Simulation summary

PBEsol on HSE06 geometries gives a complex of a germanium-for-aluminum substitution and a silicon-for-aluminum substitution (GeAl–SiAl) in AlN (charge -1, spin 1/2, about Cs symmetry, nucleus: Ge with 2 N at 2.03 Å, part of the defect and with the most spin) (remark: this charge is never the stable one) an e²qQ/h of ⁷³Ge of 52.4 MHz and a Voronoi spin population of the atom of 0.401 electrons. hybrid DFT (HSE06) gives a complex of a carbon-for-aluminum substitution and a germanium-for-aluminum substitution (CAl–GeAl) in corundum (Al2O3) (charge -1, spin 1/2, about C3 symmetry, nucleus: Ge with 3 O at 1.89 Å and 1 C at 1.91 Å, part of the defect and with the most spin) (remark: this charge is never the stable one) an e²qQ/h of ⁷³Ge of 129 MHz, a η_EFG of 0.00, a Voronoi spin population of the atom of 0.462 electrons, an atomic s spin population ρs (PAW sphere) of 0.238 electrons, a spin-up minus spin-down p occupation in the atom's PAW sphere of 0.164 electrons and a d-projected spin magnetization within the atom's PAW sphere of 0.005 electrons. PBEsol on HSE06 geometries predicts that a complex of an aluminum-for-germanium substitution and a fluorine-for-oxygen substitution (AlGe–FO) in alpha-quartz GeO2 (P3_121) (charge +1, spin 1/2, about C1 symmetry, nucleus: Ge with 4 O at 1.72 to 1.84 Å, 1.84 Å from the atom with the most spin) (remark: HSE06, which gave the structure, may spread the hole too far) has an e²qQ/h of ⁷³Ge of -37.9 MHz and a Voronoi spin population of the atom of -0.006 electrons. hybrid DFT (HSE06) predicts that a complex of a carbon-for-silicon substitution and a germanium-for-silicon substitution (CSi–GeSi) in beta-Si3N4 (P6_3/m) (charge -1, spin 1/2, about C1 symmetry, nucleus: Ge with 4 N at 1.81 to 1.88 Å, part of the defect, 3.02 Å from the atom with the most spin) has an e²qQ/h of ⁷³Ge of 17.1 MHz, a η_EFG of 0.81, a Voronoi spin population of the atom of 0.043 electrons, an atomic s spin population ρs (PAW sphere) of 0.021 electrons, a spin-up minus spin-down p occupation in the atom's PAW sphere of 0.020 electrons and a d-projected spin magnetization within the atom's PAW sphere of 0.001 electrons.